Simulation summary

| formula | symmetry | case | functional | remark | result |
|---|---|---|---|---|---|
| PtPd2Te3Se3 | R3 | - | TM | - | D(E) averaged from about 0.2 eV below to about 0.2 eV above EF 0.424 states/eV per atom |
| YScPt2 | P4/mmm, #123 | - | DFT-PBEsol | - | D(E) averaged from about 0.2 eV below to about 0.2 eV above EF 0.603 states/eV per atom; mean Fermi velocity ⟨vF⟩ 6.307 10⁵ m/s; Hill-averaged shear modulus GH 40.92 GPa; polycrystalline Young's modulus (Hill) 111.5 GPa; single-crystal elastic constant C11 173.7 GPa; single-crystal elastic constant C12 110.7 GPa |
| VPtTe4 | P2/m, #10 | - | rev-vdW-DF2 | - | D(E) averaged from about 0.2 eV below to about 0.2 eV above EF 0.616 states/eV per atom; spin polarization near EF 47.87 %; highest spin moment of any atom 1.577 Bohr magnetons |
| PdAu3Sn6 | P3m1, #156 | biaxial ε∥ = -0.8%, (0001) plane | r²SCAN+rVV10 | doubtful: the average over energy may be far from the value at the Fermi level itself, and can even change the other way | D(E) averaged from about 0.2 eV below to about 0.2 eV above EF 0.396 states/eV per atom |
| RhGa2 | P4/mmm, #123 | - | optB88-vdW | - | D(E) averaged from about 0.2 eV below to about 0.2 eV above EF 0.562 states/eV per atom; mean Fermi velocity ⟨vF⟩ 5.381 10⁵ m/s |
| CoNi2Al3 | P4/mmm, #123 | - | DFT-r2SCAN | - | D(E) averaged from about 0.2 eV below to about 0.2 eV above EF 0.440 states/eV per atom; Hill-averaged shear modulus GH 97.65 GPa; polycrystalline Young's modulus (Hill) 248.8 GPa; single-crystal elastic constant C11 281.2 GPa; single-crystal elastic constant C12 122.7 GPa; single-crystal elastic constant C13 153.6 GPa |
| cubic perovskite SrTaO3 | Pm-3m, #221 | biaxial ε∥ = +4.5%, (110) plane | DFT-HSE06 | - | D(E) averaged from about 0.2 eV below to about 0.2 eV above EF 0.204 states/eV per atom; E(ε) − E(0) 49.40 meV/atom; average of the two in-plane principal stresses (tension taken as positive) 12.72 GPa |
| Na2IrF6 | P-31m, #162 | biaxial ε∥ = +1%, (0001) plane | DFT (LDA) | - | D(E) averaged from about 0.2 eV below to about 0.2 eV above EF 0.844 states/eV per atom; spin polarization near EF -93.99 %; highest spin moment of any atom 0.661 Bohr magnetons |
| Mg2In3 | R-3m, #166 | biaxial ε∥ = -4.5%, (11-20) plane | WC | - | D(E) averaged from about 0.2 eV below to about 0.2 eV above EF 0.356 states/eV per atom |
| CrCoPd6 | P4/mmm, #123 | - | DFT-r2SCAN | not the ground state | D(E) averaged from about 0.2 eV below to about 0.2 eV above EF 1.326 states/eV per atom; spin polarization near EF 2.86 %; highest spin moment of any atom 3.361 Bohr magnetons |
| IrIn4 | Im-3m, #229 | keeping the FeIn4 lattice | DFT-PBEsol | - | D(E) averaged from about 0.2 eV below to about 0.2 eV above EF 0.740 states/eV per atom |
| MoCo2Ni | P4/mmm, #123 | - | MS1 | doubtful: the average over energy may be far from the value at the Fermi level itself, and can even change the other way | D(E) averaged from about 0.2 eV below to about 0.2 eV above EF 0.888 states/eV per atom |
| PdCuSbSeS | Cmc21, #36 | - | DFT-r2SCAN | - | D(E) averaged from about 0.2 eV below to about 0.2 eV above EF 0.394 states/eV per atom |
| VPt4Si5 | P3m1, #156 | biaxial ε∥ = +1.6%, (0001) plane | DFT-HSE06 | - | D(E) averaged from about 0.2 eV below to about 0.2 eV above EF 0.246 states/eV per atom; E(ε) − E(0) 8.236 meV/atom; average of the two in-plane principal stresses (tension taken as positive) 5.072 GPa |
| GdCu2 | Imma | -1.5% biaxial strain in the (001) plane | DFT-HSE06 | - | D(E) averaged from about 0.2 eV below to about 0.2 eV above EF 0.517 states/eV per atom; spin polarization near EF -0.77 %; highest spin moment of any atom 7.195 Bohr magnetons |
| Ag2CuPbSe4 | I-4, #82 | - | optB88-vdW | - | D(E) averaged from about 0.2 eV below to about 0.2 eV above EF 0.570 states/eV per atom |
| BaSrAgCuO4 | Pmmm, #47 | [100]–[001] shear strain: +3.6% | DFT-PBEsol | - | D(E) averaged from about 0.2 eV below to about 0.2 eV above EF 0.176 states/eV per atom; E(ε) − E(0) 2.462 meV/atom; shear stress component 1.501 GPa |
| Co3Ag4Cu | P2/m, #10 | - | DFT-r2SCAN | - | D(E) averaged from about 0.2 eV below to about 0.2 eV above EF 0.525 states/eV per atom; spin polarization near EF -47.29 %; highest spin moment of any atom 2.022 Bohr magnetons |
| Li3Tl | Fm-3m, #225 | - | DFT-HSE06 | - | D(E) averaged from about 0.2 eV below to about 0.2 eV above EF 0.318 states/eV per atom; mean Fermi velocity ⟨vF⟩ 10.37 10⁵ m/s |
| NaCa2Ga4 | Immm, #71 | biaxial ε∥ = -1.5%, (100) plane | vdW-DF-cx | - | D(E) averaged from about 0.2 eV below to about 0.2 eV above EF 0.481 states/eV per atom |
| Gd2Pd6In | P-3m1 | -0.75% uniaxial strain along [0001] | DFT-r2SCAN | doubtful | D(E) averaged from about 0.2 eV below to about 0.2 eV above EF 0.355 states/eV per atom |
| Ta2NbGa2 | P4/mbm, #127 | - | optB88-vdW | - | D(E) averaged from about 0.2 eV below to about 0.2 eV above EF 0.354 states/eV per atom |
| Nb7Co | Im-3m, #229 | - | DFT-PBEsol | - | D(E) averaged from about 0.2 eV below to about 0.2 eV above EF 0.947 states/eV per atom; spin polarization near EF 1.22 %; highest spin moment of any atom 0.412 Bohr magnetons |
| MnCo3Al2 | P4/mmm, #123 | - | OFR2 | - | D(E) averaged from about 0.2 eV below to about 0.2 eV above EF 0.539 states/eV per atom; spin polarization near EF 73.37 %; highest spin moment of any atom 2.755 Bohr magnetons |
| Nb6MoRu | I4/mmm, #139 | - | M11-L | - | D(E) averaged from about 0.2 eV below to about 0.2 eV above EF 0.670 states/eV per atom |
| V3Nb | Cmcm, #63 | - | DFT-r2SCAN | - | D(E) averaged from about 0.2 eV below to about 0.2 eV above EF 1.552 states/eV per atom |
| Ag2Zn5Al | I4/mmm, #139 | input structure in space group I4/mmm | DFT-r2SCAN | - | D(E) averaged from about 0.2 eV below to about 0.2 eV above EF 0.300 states/eV per atom |
| CrZrTaC3 | Imm2, #44 | - | DFT-PBEsol | - | D(E) averaged from about 0.2 eV below to about 0.2 eV above EF 0.482 states/eV per atom; spin polarization near EF 38.60 %; highest spin moment of any atom 1.917 Bohr magnetons |
| Sr6In2O | Fm-3m, #225 | - | HSE12s | - | D(E) averaged from about 0.2 eV below to about 0.2 eV above EF 1.046 states/eV per atom; single-crystal elastic constant C11 24.08 GPa; single-crystal elastic constant C12 29.24 GPa; single-crystal elastic constant C44 23.65 GPa |
| MnNi5 | Cmmm, #65 | - | DFT-PBEsol | - | D(E) averaged from about 0.2 eV below to about 0.2 eV above EF 1.179 states/eV per atom; spin polarization near EF -20.34 %; highest spin moment of any atom 3.071 Bohr magnetons; MCA energy (positive for easy-axis anisotropy) 0.013 meV/atom; magnetocrystalline anisotropy energy density (positive for an easy axis) 0.191 MJ/m³; orbital magnetic moment μL of the most magnetic species 0.012 Bohr magnetons |
| TaNb2W4Mo | R-3m, #166 | - | BLYP | - | D(E) averaged from about 0.2 eV below to about 0.2 eV above EF 0.509 states/eV per atom |
| MnFe4PdCo2 | Pmmm, #47 | - | DFT-r2SCAN | - | D(E) averaged from about 0.2 eV below to about 0.2 eV above EF 0.565 states/eV per atom; spin polarization near EF -51.28 %; highest spin moment of any atom 3.053 Bohr magnetons |